HfZrSiGeO8 (I-4m2), +1.5% strain applied along the [110] axis by DFT-PBE → energy relative to the unstrained cell 1.089 meV/atom, uniaxial stress, positive in tension 2.167 GPa